Within LAK, PbCd3Se2S2 [C2] (remark: doubtful: it includes the strain energy of another functional's geometry) is found to have an energy of mixing from PbCd3Se4 and PbCd3S4 in the I-42m structure of -0.794 meV/atom.